DFT results

crystal, symmetry, case, theory, remark, line energy (core and elastic parts) [eV/Å]
InP, No. 216, "undissociated screw dislocation, Burgers vector b = 1/2⟨110⟩, ξ = ⟨110⟩, lowest-energy core configuration among those tried, dipole supercell, d_core–core = 20 Å", HSE06 on r²SCAN geometries, "not checked against measurements; a split core, whose energy depends on the cell; the lowest core is split in two, so its energy depends on the cell", 0.667